Simulation summary

Compound; Space group; Functional; Density of states at the Fermi level [per eV per atom]
Ca2Ni2Ga3; C2/m, No. 12; r2SCAN; 0.37